When the band of the Si-O stretch of O bonded to Hf and Si (mixed with the Hf-O stretch of O bonded to Hf and Si; motion of the slab's own bonds; one mode per cell) at the reacting site after the step O-HfCl3* + H2S → O-HfCl2(SH)* + HCl (earlier: HfCl4 binds at O-H and loses Cl as HCl) on hydroxylated α-cristobalite SiO₂(101) (single silanols, 4.9 OH/nm²) (A_cell = 1.6 nm²) is calculated with PBEsol (remark: the product may have lower forms), the average length of the stretching bonds is 1.626 Å.
When interstitial H in amorphous InGaZnO4 (charge -1, as a hydroxyl whose O is bonded to Zn at 1.97 Å, Zn at 2.10 Å, In at 2.18 Å, with the next O 1.71 Å from H) is calculated with r2SCAN (remark: a learned potential made the glass; this method's wavenumbers just missed their lab check), the O-H stretching frequency in the harmonic approximation is 3134 cm^-1, the R_O-H is 0.993 Å and the Bader charge of H is 0.62 e.
When the gas-phase dissociative ionization e⁻ + EtC≡CEt → CH3CHCCCH2CH3 + H⁺ + 2 e⁻ (parent molecule: 3-hexyne) is calculated with B2GP-PLYP-D3(BJ)//ωB97X-D3(BJ) (remark: this method's mean absolute error is over its lab check's limit), the thermochemical threshold Eth(0 K) is 17.24 eV.
When the gas-phase ion-pair formation e⁻ + AsH(iPr) → As(iPr)⁺ + H⁻ + e⁻ is calculated with B2GP-PLYP-D3(BJ)//ωB97X-D3(BJ) (remark: not checked against measurements), the thermochemical threshold Eth(0 K) is 10.25 eV.
When ruthenium interstitial migration in hafnium oxide HfO₂ (Pca2₁) (path: the lowest for long-range travel along one line, charge +1) is calculated with r2SCAN (remark: a loosely converged saddle; not checked against measurements), the migration barrier is 2.49 eV.
We ran HSE06 on r²SCAN geometries on an In atom (bonded to 4 O; to 5 O without the defect; 3.84 Å from the defect) at an O vacancy holding one H (charge +1; as H on metal; the missing O was bonded to 1 In, 1 Ga and 2 Zn; nearest metals Ga at 1.7 Å, Zn at 2.1 Å, In at 2.5 Å, Zn at 2.8 Å and Zn at 3.5 Å) in amorphous phase of In-Ga-Zn-O with 4:2:3 cation stoichiometry (remark: such values missed their lab check, which had only other elements; a learned potential made the glass) and found that its quadrupole coupling constant C_Q of ¹¹⁵In is 282 MHz.
When the third transition state in the aqueous cleavage of the Ge-O bond of GeF3-OSiH3 (a cluster model of SiGe's oxide) by HCl (3 further explicit waters, etchant at 1 mol/L, its parts already together, associative path; at this point: H transfer) is calculated with B3LYP-D4/C-PCM, the Ge–O distance to the leaving group is 1.920 Å and the imaginary frequency magnitude is 425 cm^-1.
When the reaction GeH4 → GeH3* + H* (opening one of the surface's Si-Si bonds) on 2×1-reconstructed Si(100) with both atoms of each dimer terminated by one Cl apiece (10 Pa gas pressure, 1.18 nm² cell) is calculated with transition-state theory on optB88-vdW//r²SCAN+rVV10 (remark: r2SCAN+rVV10 missed its lab check on sticking probabilities; an approximate top, which may be no true saddle; the product can fall back, so it assumes a further step that takes 1 s), the log10 of the net rate per site in s⁻¹ at 150 °C, ignoring competing reactions is -20.2, the log10 of the net rate per site in s⁻¹ at 250 °C, ignoring competing reactions is -16.0, the log10 of the net rate per site in s⁻¹ at 350 °C, ignoring competing reactions is -14.7 and the log10 of the net rate per site in s⁻¹ at 450 °C, ignoring competing reactions is -14.2.
We ran ωB97M-V//ωB97X-D3(BJ) on gaseous SiMe(NC4H8) (name: methyl(pyrrolidino)silicon) and found that its energy change of the cation on relaxation from the neutral geometry is -0.42 eV.
When detachment of acac from BH in BHOC(CH₃)(CHC(CH₃)(O))* on Ru(0001), with both fragments remaining adsorbed (acac: acetylacetonate) is calculated with rev-vdW-DF2 (remark: this method missed its lab check), the activation energy from the adsorbed reactant is 1.27 eV.
When Ti(N(CH3)2)(NH2)Cp adsorbed on N/Ti-terminated TiN(100) is calculated with rev-vdW-DF2, the longest C-C bond length in the adsorbate is 1.44 Å.
When the reaction SiCl4(g) → SiCl3* + Cl* (dissociative adsorption) at the two atoms of one dimer (bare Ge and bare Ge) on hydrogen-passivated (2×1) reconstruction of the germanium (001) surface, outside the reaction site (lateral cell area of 2.56 nm²) is calculated with rev-vdW-DF2//r²SCAN+rVV10 (remark: r2SCAN+rVV10 missed its lab check on barriers), the Ea from the adsorbed state is 0.51 eV, the apparent barrier referenced to separated reactants is 0.11 eV, the barrier for the reverse reaction is 1.60 eV and the overall kinetic barrier (largest cumulative energy climb between any state and a later one) is 0.51 eV.
We ran PBEsol (partly with r²SCAN force constants) + T-matrix and Boltzmann transport on a hydrogen interstitial defect in B3 AlP (q = +1, defect density 1×10²⁰ cm⁻³, RTA at 300 K, without phonon-carrier scattering) (remark: the same calculation in r2SCAN missed its lab check on dopants that give free carriers; the defect's scattering is probably a little low; rough, as an atom is too loosely held to be harmonic; rough, as it relaxed to another structure than r2SCAN's; that move may be an artifact of one k-point) and found that its phonon frequency at 50% thermal conductivity accumulation is 3.3 THz and its Λph at 50% cumulative κph is 58 nm.
When gaseous CH3OSi(CH3)OSi(CH3)2OCH3 is calculated with ωB97M-V//ωB97X-D3(BJ) (remark: not checked against measurements), the AEA is 1.38 eV.
When the gas-phase reaction SnMe3(OtBu) → SnMe3 + OtBu is calculated with a collision-limit estimate on r²SCAN-D4//PBE0-D3(BJ) (remark: not checked against measurements), the upper-bound log10 k(p→∞) at 200 °C, with k in s⁻¹ is -16.6, the upper-bound log10 k(p→∞) at 300 °C, with k in s⁻¹ is -10.3 and the upper-bound log10 k(p→∞) at 400 °C, with k in s⁻¹ is -5.9.
We ran PBEsol ΔSCF on HSE06 geometries on an O atom (bonded to 3 Al at 1.77 to 1.94 Å; 2.7 Å into the amorphous Al2O3 from the interface) in a stack of Al₂O₃/Si(001) (remark: atoms' shifts narrowly missed their lab check; one small model of the interface) and found that its oxygen 1s binding energy minus its average over the interior of the amorphous Al₂O₃ layer is -0.41 eV, its O 1s binding-energy shift in the initial-state approximation, referenced to the mean line inside the amorphous Al₂O₃ layer is -0.24 eV and its O 1s final-state shift vs. the mean BE inside the a-Al₂O₃ layer is -0.17 eV.
When the reaction RhCp(CO)2* → Rh(CO)2* + (Cp)* on Rh(111) precovered with 1.3 (Cp) per nm² (lateral cell area: 1.57 nm²) is calculated with RPBE//rev-vdW-DF2 (remark: DFT didn't follow the whole path; the clean surface's value is doubtful), the TS energy shift, covered minus clean surface, gas-referenced is 0.30 eV.
We ran ωB97M-V//ωB97X-D3(BJ) on the reactant complex of the gas-phase oxidative addition Ru(acac)2(CO) + HCl → RuH(acac)2Cl(CO) (singlet; acac: acetylacetonate) (remark: not checked against measurements) and found that its relative enthalpy at 298 K (vs. separated reactants) is -46.0 kJ mol⁻¹.
We ran PBEsol on the silicon vacancy in B20 CoSi (remark: not checked against measurements) and found that its ΔEf at a hydrostatic volume change ΔV/V0 = -1.5% is -61 meV, its ΔEf at a hydrostatic volume change ΔV/V0 = +1.5% is 49 meV, its ΔEf at -2% biaxial strain in the (001) plane is -127 meV, its ΔEf at +2% biaxial strain in the (001) plane is 54 meV, its ΔE^f (σ ∥ [100], ε = -1%) is -20 meV and its ΔE^f (σ ∥ [100], ε = +1%) is 13 meV.
When an ordered monolayer of the phosphonic acid C12H27O3P (R-PO(OH)2 → RPO3H* + ½ H2, R = dodecyl) on adsorbate-free Cu(100) surface is calculated with BEEF-vdW on rev-vdW-DF2 geometries (remark: not checked against measurements; a small difference, which magnifies errors; at one density or more, a proton has passed between the heads, so the equation gives their average form), the reaction energy ΔEr per molecule inserted into the monolayer (from 4.51 to 5.26 molecules/nm², negative if downhill) is -1.1 eV.
When the asymmetric 48.2° grain boundary (5 -7 1)/(-1 -1 1) (Σ15) in fcc Ir is calculated with LAK + Landauer transport (remark: the same calculation in r2SCAN missed its lab check), the RA is 0.634 fΩ m², the average reflection probability R for electrons incident from the (5 -7 1) grain is 56.5 %, the average reflection probability R for electrons incident from the (-1 -1 1) grain is 53.3 % and the G/A (Landauer) is 0.8666 ×10¹⁵ S/m².
When Al(acac)I2 adsorbed on Al/Ir-terminated IrAl(110) (acac: acetylacetonate) is calculated with r²SCAN+rVV10//rev-vdW-DF2 (remark: the same calculation in rev-vdW-DF2 missed its lab check; some starts fell apart, so it may be short-lived), the ΔE_ads (negative for stable adsorption) is -2.87 eV and the ΔEf (vs. Al(s), CH₄(g), H₂O(g), HI(g), H₂(g)) is -1.00 eV.
When the gas-phase dissociative electron attachment e⁻ + GaMe2(NHMe) → GaMe2⁻ + NHMe is calculated with CCSD(T)//ωB97X-D3(BJ) (remark: not checked against measurements), the thermochemical threshold Eth(0 K) is 2.74 eV.
We ran HSE06 on r²SCAN geometries on an O atom (bonded to 4 Zn; 3.89 Å from the defect) at interstitial H (charge +1; as a hydroxyl; nearest metals Zn at 2.4 Å, Zn at 2.4 Å, Zn at 2.5 Å, Zn at 2.9 Å and Zn at 2.9 Å) in indium zinc oxide (amorphous, 1 In per 3 Zn) (remark: such values missed their lab check; a learned potential made the glass; the sign means little, as η is near 1) and found that its ¹⁷O C_Q is -1.91 MHz.